DFT results

| compound | case | functional | remark | NQCC C_Q for ¹⁷O [MHz] | electric field gradient asymmetry parameter |
|---|---|---|---|---|---|
| a-InGaZnO<sub>4</sub> at a low density of 5.24 g/cm³ | O atom (bonded to 1 In and 2 Zn; 2.74 Å from the defect) at interstitial H (charge -1; as H on metal; nearest metals Ga at 1.6 Å, Zn at 1.7 Å, In at 3.3 Å, Ga at 3.4 Å and In at 3.4 Å) | r2SCAN meta-GGA | such values missed their lab check; a learned potential made the glass; usually not the lowest form at this charge | 5.10 | 0.79 |